When P_Hf in m-hafnium oxide (charge +1, C1 symmetry, local vibrational mode: the 3rd highest of 4, mainly a stretch of O-P) is calculated with DFT (r2SCAN) (remark: its lab check passed, but had no case like this), the harmonic wavenumber shift Δν for ¹⁸O-for-¹⁶O substitution at one oxygen atom 1.56 Å from the defect's phosphorus is -31.1 cm^-1.

When the (C_Si–Sn_Si) defect complex in alpha-quartz silica (charge 0, C1 symmetry, local vibrational mode: the 3rd highest of 5, in a phonon gap) is calculated with DFT (r2SCAN) (remark: its lab check passed, but had no case like this; the structure may be metastable in r2SCAN), the Δω_harm (¹²C→¹³C at defect C) is -19.0 cm^-1 and the harmonic wavenumber shift Δν for ¹⁸O-for-¹⁶O substitution at one oxygen atom 1.41 Å from the defect's carbon is -8.1 cm^-1.